perovskite SrZrO3 with 2 K for Sr and 1 O vacancy in 8 formula units (lowest arrangement found, stress-free, space group Pm, pseudocubic axes a ≤ b ≤ c) was studied in PBEsol (remark: not checked against measurements; the cell is polar, so this may be a frozen ferroelectric's response; includes local shifts around the defects), where its ionic contribution to the polarization based on formal charges equals 3.4 μC/cm2. Within optB86b-vdW on r2SCAN geometries, vacancy-mediated migration of In in NbC (#225) (substitutional on the Nb site, paired with a Nb vacancy, chemical potentials limited by the elemental phases or spontaneous vacancy formation, competing compounds neglected) (remark: the same calculation in r2SCAN missed its lab check; an upper bound; diffusion in real samples may be far faster) is found to have an activation energy of diffusion with equilibrium vacancies, Nb-rich of 7.42 eV and an activation energy of diffusion with equilibrium vacancies, C-rich of 7.29 eV. An O atom (neighbours Ga at 1.87 Å (which has 4 O), Ga at 1.89 Å (4 O), In at 2.17 Å (4 O); 6.4 Å from the defect) at an O vacancy holding one H (charge 0; as H on metal; the missing O was bonded to 1 In and 2 Ga; nearest metals Ga at 1.9 Å, In at 2.2 Å, Ga at 2.3 Å, Ga at 3.1 Å and Ga at 3.5 Å) in a-InGaO (In:Ga = 1:5) was studied in r2SCAN (remark: a learned potential made the glass; this form is never the stable one in HSE06), where its local s spin magnetization inside the PAW sphere equals 0.007 electrons and its α minus β p-electron population in the atom's PAW sphere equals 0.048 electrons. Sb ad-cluster of 5 atoms on Rh(111) (most stable cluster geometry obtained, surface reaction not included) was studied in r2SCAN+rVV10 (remark: this method missed its lab check; the program warned about an electronic state; the slab's magnetism may be an artefact), where its energy released per atom when isolated adatoms aggregate into the cluster (positive if exothermic) equals -0.06 eV, its energy required to detach a single atom from the cluster onto the bare surface as an isolated adatom equals -0.13 eV, its cohesive energy per atom of the adsorbed cluster, including its bonding to the surface, vs. free atoms (positive = bound) equals 4.71 eV and its energy to split into supported clusters of 3 and 2 atoms equals -0.25 eV. Within r2SCAN+rVV10, the band of the symmetric Si-C stretch of CH3 bonded to Ru and Si (one mode per cell) at the reacting site before the step SiMe3* → SiMe2* + Me* (earlier: SiMe3(NMe2) dissociates at its bond to NMe2) on pristine Ru(0001) (lateral cell size 1.0 nm²) is found to have a mean internuclear distance r of the bonds taking part in the stretch of 1.929 angstrom and an axial component of the bond's Cartesian interatomic force constant of 9.0 eV/Å². O-vacancy defect near the interface of an amorphous La₂O₃ film on amorphous SiO₂ (2-coordinated site (all Si) in amorphous SiO₂, 3.3 Å away from interface 2) was studied in r2SCAN (remark: one site in one model; a nearby site is lower; a lower state of another sort isn't counted; the same calculation in HSE06 missed its lab check), where its (+2/0) charge transition level above the VBM of amorphous La₂O₃ equals 0.43 eV. Within rev-vdW-DF2, Al(CH3)F2 adsorbed on Al-terminated NiAl(100) (remark: this method missed its lab check) is found to have an E_ads (negative if bound) of -2.52 eV and an E_f (vs. Al(s), CH₄(g), HF(g), H₂(g)) of -4.57 eV. B on Si's site next to P on Si's site in HfSiO4 (I41/amd) (in its lowest form at each charge) was studied in DD-r2SCAN (remark: the pair may not be bound; not checked against measurements), where its (2−/0) CTL above the VBM equals 6.95 eV, its pressure coefficient of ε(0/-2) − E_V equals 24 meV/GPa and its linear pressure coefficient of E_CBM − ε(0/-2) equals 1 meV/GPa. Au on Ge's site in Ge4SeS3 (P-1) (an ordered alloy, on the 2i site with 2 S + 1 Se neighbours at a mean 2.48 Å) was studied in HSE06 (remark: spin-orbit coupling matters here, and is left out; less sure for a partly filled d or f shell; a charge may not be stable), where its (0/+) CTL above the VBM equals 0.08 eV, its (0/+) CTL below the CBM equals 1.55 eV, its (−/0) CTL above the VBM equals 0.22 eV and its (−/0) CTL below the CBM equals 1.42 eV. Within r2SCAN+rVV10, an MFM capacitor at V = 0 (film: Pca21 Hf₀.₅Zr₀.₅O₂ (001), both electrodes: W (110)) (8 cation planes thick, ordered alloy, bcc W strained to the oxide's in-plane lattice, abrupt single-domain model, P relative to fluorite (cubic), polarization up, one extra O atom between cation planes 5 and 6 from the bottom, 79 Å² per O, neutral, plane index counted from the interface the polarization points away from) (remark: not checked against measurements) is found to have a mean net Bader charge on the cations of cation layer 1 of 2.46 e, a mean net Bader charge on the cations of cation layer 2 of 2.67 e, a mean net Bader charge on the cations of cation layer 3 of 2.67 e, a mean net Bader charge on the cations of cation layer 4 of 2.67 e, a mean net Bader charge on the cations of cation layer 5 of 2.67 e and a mean net Bader charge on the cations of cation layer 6 of 2.66 e. Within HSE06, substitutional Ca on the Ga site (CaGa) in alpha-GaN (charge +1, spin 1, about Cs symmetry, nucleus: Ca with 4 N at 2.19 to 2.26 Å, part of the defect, 2.26 Å from the atom with the most spin) (remark: the sign means little, as η is near 1) is found to have a ⁴³Ca quadrupolar coupling constant C_Q of -3.42 MHz and a η of 0.96. Substitutional P on the O site (PO) in monoclinic HfO₂ (P relaxed away from the three-coordinate oxygen site, resembling a vacancy–interstitial complex, +1 charge state) was studied in r2SCAN, where its off-centre shift of phosphorus relative to the lattice site equals 1.30 angstrom. Within r2SCAN, N migration by the interstitial mechanism in Os (P63/mmc) (at the highest saddle for diffusion along [001], N next to 3 Os) is found to have an energy ħω of the lower of the two N modes transverse to the diffusion path (frozen lattice) of 111 meV and a higher vibrational energy ħω of N perpendicular to the migration path (host atoms fixed) of 111 meV. the intermediate in the aqueous cleavage of the W-N bond of WO2(OH)-NHWO2OH (a cluster model of the oxidised surface of a nitride of W) by HF (3 further explicit waters, etchant at 1 mol/L, a path on which the metal first binds the new group; at this point: with the bond whole and a new group other than water on the metal) was studied in B3LYP-D4/C-PCM, where its W–N(leaving group) distance equals 2.410 angstrom, its new W–F bond length equals 2.463 angstrom and its ∠(new ligand–central atom–leaving group) equals 88 degrees. Within r2SCAN, substitutional Fe on the Si site (FeSi) in sinoite (Si₂N₂O) (μ_tot(q = -1) = 5 μB, μ_tot(q = -2) = 4 μB) (remark: this method missed its lab check) is found to have a (2−/−) CTL above the VBM of 4.27 eV and a (2−/−) CTL below the CBM of 1.36 eV. a single Au adatom on 1L h-BN was studied in r2SCAN+rVV10, where its shortest distance to an N atom at the most stable adsorption site equals 2.40 angstrom, its height h at the preferred adsorption site, above the top atom of the clean surface equals 2.46 angstrom, its Bader charge in the ground-state adsorption site equals -0.11 e and its size of the adatom's Hirshfeld spin moment at its lowest-energy binding site equals 0.81 μB. The reaction O-SiH3* + MeNH2 → O-SiH2(NHMe)* + H2 (co-reactant's ligand exchange; following O-H* + SiH3(NiPr2) → O-SiH3* + HNiPr2; the grafted Si is bonded to one O of the surface) on α-cristobalite SiO₂(101) at a hydroxyl coverage of 4.9 nm⁻² (one OH per silanol Si) (periodic cell with a 1.63 nm² cross section) was studied in HSE06-D3(BJ)//r2SCAN+rVV10 (remark: r2SCAN+rVV10 missed its lab check on barriers; a higher saddle may lie on the way), where its activation energy from the adsorbed state equals 1.30 eV, its transition-state energy relative to the separated reactants equals 0.43 eV and its backward activation energy from the adsorbed product complex equals 1.29 eV. Within r2SCAN ΔSCF on HSE06 geometries, an O atom (bonded to 2 Al at 1.78 to 1.79 Å and 1 Hf at 2.04 Å; 3.3 Å from the defect's centre; 1.0 Å into the amorphous Al2O3 from the interface) at interstitial H (charge +1; 0.6 Å into the amorphous HfO2 from the interface) in a stack of non-crystalline HfO₂ layer over a non-crystalline Al₂O₃ underlayer (remark: atoms' shifts narrowly missed their lab check; one small model of the interface; includes a wider rearrangement of the stack) is found to have an O 1s chemical shift relative to the same atom in the absence of the defect of 0.14 eV. The O atom (of those within 4 Å) whose 1s level changes most at an O vacancy (charge 0) in InGaZnO₄ (amorphous, quench rate = 3 K/ps) was studied in r2SCAN with half a core hole (remark: such values missed their lab check; a learned potential made the glass; some sites may ionize in a larger cell; some sites include a lasting rearrangement of the glass), where its site-averaged O K-edge XANES onset energy (31 sites, 0.25 Mb cross-section criterion, 1 eV broadening, energy scale aligned with the measured ZnO peak) equals 531.71 eV, its lower end of the range of oxygen K-edge onsets across 31 sites (defined at 0.25 Mb, 1 eV spectral broadening, energy axis calibrated with the measured ZnO peak) equals 530.79 eV, its maximum O K-edge absorption onset over 31 sites (cross-section threshold 0.25 Mb, 1 eV broadening, calibrated to the measured ZnO peak) equals 532.91 eV, its standard deviation (1σ) of the O K-edge absorption onset over 31 sites equals 0.56 eV and its O K-edge XANES onset at 0.25 Mb (mean of the 5 sites with 1 In and 2 Ga nearest neighbours, broadened by 1 eV, energy scale aligned to the measured ZnO peak) equals 531.92 eV. Within PBEsol, the band of the twist of GeH2 bonded to two Ge (one mode per cell) at the reacting site after the step Ge2H6(g) → Ge2H5* + H* (at the two atoms of one dimer (bare Ge and bare Ge)) on Si(001)-2×1 with all other surface sites capped by H (lateral cell size 2.4 nm²) (remark: the product may have lower forms) is found to have a band position (harmonic approximation) of 596 1/cm. the product complex of the gas-phase ligand exchange MoO2(acac)2 + SiH(CH3)3 → MoH(O)2(acac) + Si(CH3)3(OC(CH3)(CHC(CH3)(O))) (singlet; acac: acetylacetonate) was studied in ωB97X-D3(BJ), where its length of the Mo–O bond that is cleaved in the reaction equals 2.39 angstrom, its Mayer bond order of the Mo–O bond broken in the reaction equals 0.20, its length of the Si–H bond that is cleaved in the reaction equals 3.72 angstrom, its Mayer bond order of the Si–H bond broken in the reaction equals 0.00, its r(Mo–H) for the bond made in the reaction equals 1.70 angstrom and its Mayer bond order (MBO) of the Mo–H bond created during the reaction equals 0.92. A Zn atom (bonded to 4 O at 1.93 to 1.97 Å) in amorphous phase of In-Ga-Zn-O with 1:2:1 cation stoichiometry (pristine, quenched model 6) was studied in r2SCAN with semicore states (remark: such values missed their lab check; a learned potential made the glass), where its ⁶⁷Zn quadrupolar coupling constant C_Q equals 13.6 MHz. the formation of CuH(CH₃O)I from CuI and CH₃OH by gas-phase oxidative addition was studied in ωB97M-V//ωB97X-D3(BJ) (remark: this method missed its lab check on transition metals' reaction enthalpies; a species has a lower, rearranged form; a species is a high-lying triplet, not what would really form), where its ΔH_r(T = 298 K) equals 236.7 kJ/mol, its ΔG_rxn (100 °C, 1 bar) equals 275.1 kJ/mol, its ΔG_rxn (200 °C, 1 bar) equals 286.0 kJ/mol, its ΔG_rxn (300 °C, 1 bar) equals 296.6 kJ/mol and its ΔG_rxn (400 °C, 1 bar) equals 307.1 kJ/mol. An O atom (bonded to 1 In and 2 Ga; to 2 In and 2 Ga without the defect; 3.48 Å from the defect) at interstitial H (charge -1; as a hydroxyl; nearest metals Zn at 2.3 Å, Zn at 2.4 Å, Ga at 2.5 Å, Ga at 2.6 Å and Zn at 2.7 Å) in amorphous In-Ga-Zn oxide (In:Ga:Zn = 2:3:1) was studied in r2SCAN (remark: not checked against measurements; a learned potential made the glass; metals trap two of the electrons, and in HSE06 such forms are almost never as stable as charge +1; without the cell's charged background, about 0.2 eV higher per unit of positive charge; with the core hole its sign may differ), where its initial-state O 1s core-level binding energy shift relative to the O average in the defect-free film equals -0.32 eV and its O 1s binding energy shift in the initial-state approximation, relative to the same atom without the defect equals -0.56 eV. Within r2SCAN with HSE06 band edges, interstitial N in luzonite Ga3AlAs4 (P-43m) (an ordered alloy, with the pure elements as reservoirs) (remark: a lower state may be missing; not checked against measurements) is found to have a defect formation energy E^f for a mid-gap Fermi level of 2.25 eV and a q minimizing the formation energy E_f(q) at E_F = E_g/2 above the VBM of -1 e. Within r2SCAN+rVV10, Be replacing Ga at the 180° (21-30) DW in wurtzite-phase GaN (IDB* model, kink interval 2½ cells, step mechanism: kink motion, charge: -1, wall area per defect: 87 Å²) (remark: not checked against measurements; uncorrected for its images' field, which can attract the wall) is found to have an easier-direction activation barrier for a domain-wall step across the defect of 1.096 eV, an activation energy of the single wall step that crosses the defect, taken in the harder direction of 1.097 eV, an overall migration barrier of the domain wall past the defect in the easier direction of 1.280 eV and an overall energy barrier for the domain wall to pass the defect, harder direction of 1.281 eV. the bcc W Σ3 (112)[1-10] coherent twin boundary with Al at the boundary (on W sites, solute coverage 8.13 atoms/nm²) was studied in PBEsol+SOC + Landauer transport (remark: the same calculation in r2SCAN missed its lab check on pure metals' clean boundaries; may not be converged), where its Δγ_GB (specific resistance change from the clean GB) equals 0.69 fΩ m², its Sharvin-corrected specific resistance equals 1.87 fΩ m², its mean probability of electron backscattering at the interface equals 59.4 % and its area-normalized Landauer conductance equals 0.3171 ×10¹⁵ S/m². Within r2SCAN+rVV10, single F atom on free-standing 1L h-BN with a 21.8° 5–7 tilt grain boundary and B–B bonds (inequivalent top and bottom sides of the relaxed defect, top assigned to one of them by convention) (remark: barely checked against measurements) is found to have an E_b (most stable site, vs. free atom, positive when bound) of 3.38 eV, an E_ads(½ F₂) at the deepest site of -2.54 eV and a change in adsorption energy from the pristine sheet to the deepest site, negative if more strongly bound of -1.75 eV. Within ωB97M-V/C-PCM//B3LYP-D4, the aqueous cleavage of the Si-N bond of Si(SiH3)2(NH2)-NHSiH3 (a cluster model of silicon-rich nitride) by OH⁻ (3 further explicit waters, etchant at 1 mol/L, associative path) (remark: this method missed its lab check; ωB97M-V's Si-N barriers are far below those from measured etch rates) is found to have a free energy of activation ΔG_act (25 °C, max. rise from reactants or any prior minimum) of 48.3 kJ/mol and a log10 of the Eyring rate constant per bond (s⁻¹) at 25 °C and 1 M etchant of 4.3. the homogeneous gas reaction AlH(CH₃)₂ + CF₃ → Al(CH₃)₂ + CHF₃ (abstraction route) was studied in PBE0-D3(BJ)//ωB97X-D3(BJ) (remark: the same calculation in ωB97M-V missed its lab check on activation energies), where its activation enthalpy at 298 K relative to the separated reactants on the doublet surface equals -2.5 kJ/mol. Within r2SCAN on r2SCAN+rVV10 geometries, a C atom (in C12H33HfN4; bonded to 3 H and N; C-N 1.45 Å; one of 3 alike) of reacted Hf(NEtMe)4 (turned into C12H33HfN4 (with H from the slab, on O)) on β-Si3N4(0001) with 6.0 OH and 6.0 NH per nm² (coverage 0.67 per nm²) (remark: the surface is metastable, as it has a lower form; other products may be lower) is found to have a net Bader charge of the carbon atom in the ground state of 0.34 e, a final-state Bader charge of C, including the core-hole charge of -0.76 e, an extra electrons in the adsorbate's Bader volumes with the core hole relative to the ground state (overestimate of charge transfer) of 0.10 and an initial-state C 1s CLS range over like atoms (max − min) of 0.51 eV. Within optB88-vdW//rev-vdW-DF2, Hf(NH2)CpCl3 adsorbed on Hf/N-terminated HfN(100) (remark: the same calculation in rev-vdW-DF2 missed its lab check) is found to have a formation energy relative to Hf(s), CH₄(g), HCl(g), NH₃(g) and H₂(g) of -4.86 eV.